Formula, Symmetry, experiment, Functional, Remark, Formation energy per atom [eV per atom]
BaSrZr₂O₆, R3m, -, r²SCAN, doubtful: it includes the strain energy of another functional's geometry, -3.61
Ba₂SrZr₃O₉, Pmm2, -, r²SCAN, -, -3.58
InBiS, P3m1, -, PET-OMAD-S (machine-learned potential), -, -0.20
chromic arsenate (CrAsO₄), Cmcm, CrAsO4 (phase not stated): formation enthalpy -1062.1 kJ/mol (298.15 K), r²SCAN, not the ground state, -1.78
Li₅CrSi₂O₈, C2, -, PBE+U, -, -2.68
HfSi₅C₆, Pm, -, MACE-MPA-0 (machine-learned potential), -, -0.10
Ge₂SbBiS₅, P3m1, -, rev-vdW-DF2, -, -0.38
In₆GaP₅As₂, I4mm, -, GGA-PBEsol, -, -0.02
V2Se5, I4/mmm, -, RPBE, doubtful: it includes the strain energy of another functional's geometry, -0.15
Ga4Ge, R-3m, -, r²SCAN, doubtful: it includes the strain energy of another functional's geometry, 0.12
PdCoB2, Pmn21, -, LDA, doubtful: it includes the strain energy of another functional's geometry, -0.22
Zn₂GaSc₃O₈, R3̄m, -, GGA-PBEsol, -, -2.70
TiW₂NbC₄, Pmm2, -, WC, -, -0.21
Sc4InN5, Immm, -, LDA, doubtful: it includes the strain energy of another functional's geometry, -1.90
TiReS₄, P6̄m2, -, PBE+D3(BJ), -, -0.85
disodium disulfide (NaS), F4̄3m, Na2S2 (P-62m): formation enthalpy -397 kJ/mol (298 K), LDA, doubtful: it includes the strain energy of another functional's geometry, -0.09
In₄TeSe₂S, P3m1, -, SevenNet-l3i5+D3(BJ) (machine-learned potential), -, -0.44
CuCo₅S₈, F4̄3m, -, rSCAN, doubtful: it includes the strain energy of another functional's geometry, -0.51
Be12Co, I4/mmm, -, PET-OMat-S (machine-learned potential), -, -0.07
TaNbC2, C2/m, -, LDA, -, -0.71
CdAl, Fd3̄m, -, PET-MAD-S 1.6 (machine-learned potential), -, 0.24
Li₂Mn₂Nb₂O₉, C2/c, -, PBE+U, -, -2.54
Ti₂Se₃S, Cm, -, PBE+D3(BJ), -, -1.19
WMo₃Se₅Te₃, P3m1, -, GGA-PBE, doubtful: it includes the strain energy of another functional's geometry, -0.42
TaNiAl₂, I4/mmm, -, MACE-MPA-0 (machine-learned potential), doubtful: it relaxed to a cell whose proportions differ from the given one's by over 8%, -0.04
YScAlN₃, Amm2, -, GGA-PBEsol, -, -1.49
GaAlB₂N₄, P3m1, -, MACE-MPA-0 (machine-learned potential), doubtful: it includes the strain energy of another functional's geometry, -0.37
SnGe₄C, P3m1, -, PET-OMat-S (machine-learned potential), -, 0.52
VWN2, R-3m, -, GGA-PBE, doubtful, -0.39
BiTaSe4, P-6m2, -, PBE+D3(BJ), -, -0.32
InB₂Sb₃, Fmm2, -, SevenNet-0 (machine-learned potential), doubtful: it includes the strain energy of another functional's geometry, 0.67
LiFe₆Ga₄, R3̄m, -, r²SCAN, doubtful: it includes the strain energy of another functional's geometry, -0.12